1. non-crystalline In-Zn oxide of metal composition In:Zn = 1:1, metal with a share of the trapped electrons at interstitial H (charge -1; with two electrons trapped on metals): LAK on r2SCAN geometries (remark: such values missed their lab check; a learned potential made the glass; some sites may ionize in a larger cell; most sites include a lasting rearrangement of the glass; most sites are probably less stable than at charge +1) zinc-67 quadrupolar coupling magnitude C_Q averaged across 6 sites where the atom is zinc 13.6 MHz, smallest absolute ⁶⁷Zn NQCC (C_Q) of 6 sites with Zn in that position 9.6 MHz, max abs(C_Q) of ⁶⁷Zn over 6 sites where the atom is Zn 19.4 MHz, variability (1 SD) in the magnitude of the ⁶⁷Zn QCC (C_Q) across 6 Zn-occupied sites 3.8 MHz
2. zinc-blende-type GaN alloyed with Zn and Zr at cation fractions of 4.17% and 4.17%, respectively, σ = 0, single SQS configuration, Ga$_{44}$Zn$_2$Zr$_2$N$_{48}$: HSE06 on r2SCAN+rVV10 geometries (remark: not checked against measurements) valence-band-edge shift from the wurtzite phase, referenced to the anions 0.36 eV, CBO with respect to the wurtzite phase (anion-aligned, positive if higher than in wurtzite) -0.20 eV